Computed values

compound & space group & system & theory & remark & E_form [eV atom⁻¹] \\
\hline
Bi2Sb4SeTe8 & Cm & 2D slab, 1 layer & PBEsol+D3 & doubtful: it includes the strain energy of another functional's geometry & -0.07 \\
Al5Cu3 & C2/m & - & MS-PBEl & doubtful: it includes the strain energy of another functional's geometry & -0.14 \\